Fe<sub>2</sub>MnRh<sub>3</sub>Zr<sub>6</sub> in Cmmm, #65 by r2SCAN → heat of formation -0.46 eV/atom
Cs₂TiBr₅I in I4mm by optPBE-vdW → heat of formation -1.80 eV/atom